| formula | space group | system | method | remark | result |
|---|---|---|---|---|---|
| cubic NiFeSr2O6 | Fm-3m | neutral O vacancy (V_O), 40 atoms per supercell | DFT (r2SCAN) | doubtful | density of states within about 0.4 eV of the Fermi level 0.284 states/eV per atom; spin polarisation near the Fermi level -8.05 %; net spin moment of the cell 18.09 μB |
| Ti2Fe4AlGa | Pmma | Hf substituting for Ti (14-fold site), 12.5% Hf | r2SCAN+rVV10 | doubtful | density of states within about 0.4 eV of the Fermi level 0.749 states/eV per atom; spin polarisation near the Fermi level -31.64 %; net spin moment of the cell 22.64 μB; largest spin moment on one atom 2.307 μB |